Computed values

Q: What does PET-OMat-S (machine-learned potential) give for CdBa2AsP (Ima2)?
A: The polycrystalline transverse sound velocity is 1.714 km/s and the Debye temperature from elastic constants is 179.1 K.

Task: estimate the r2SCAN result for a Ge-for-Bi substitution in Bi2SrO6 (P-31m) (1 of 6 replaced).
Answer: energy of substitution -0.75 eV

Q: What does vdW-DF3-opt2 give for neutral Hf on the In site in InZn3Hf2 (Fmmm) (36 atoms per supercell)?
A: The average DOS within approximately ±0.4 eV of the Fermi level is 0.544 states/eV per atom.

Task: estimate the r2SCAN result for a neutral Ni-on-Mo antisite (6-fold site) in Mo9NiSi6 (C2) (32-atom cell).
Answer: average nearest-neighbor outward relaxation at the defect site -0.127 Å and largest host-atom relaxation distance 0.185 Å

Task: estimate the HSE06 result for the (110) Zn2ZrY surface (Fm-3m) (9.6 Å thick film).
Answer: computed bandgap 0.00 eV

Q: What does BEEF-vdW give for the (110) ZnSc2Mg surface (Fm-3m) (4.8 Å thick film)?
A: The average DOS within approximately ±0.2 eV of the Fermi level is 1.312 states/eV per atom.

Task: estimate the r2SCAN-L result for Sc2Ni4GaGe3 (P-4m2).
Answer: average DOS within approximately ±0.4 eV of the Fermi level 0.608 states/eV per atom

Q: What does PET-MAD-S 1.6+D3(BJ) (machine-learned potential) give for Cd2BeSeTe2 (Imm2)?
A: The heat of formation is -0.54 eV/atom.

Q: What does r2SCAN give for the (100) RhIr2 surface (I4/mmm) (4.0 Å thick film) (remark: doubtful)?
A: The average DOS within approximately ±0.2 eV of the Fermi level is 1.756 states/eV per atom.

Q: What does SevenNet-0 (machine-learned potential) give for Zn2CdMg2Se5 (R3m)?
A: The bulk elastic modulus is 48 GPa.

Q: What does r2SCAN give for a neutral vacant Cu site in GaZnCu2Te4 (I-42m) (32 atoms per supercell)?
A: The average nearest-neighbor outward relaxation at the defect site is -0.087 Å and the largest host-atom relaxation distance is 0.088 Å.

Q: What does MACE-MPA-0+D3(BJ) (machine-learned potential) give for Ga3PAs2 (Cmc2_1)?
A: The heat of formation is -0.34 eV/atom.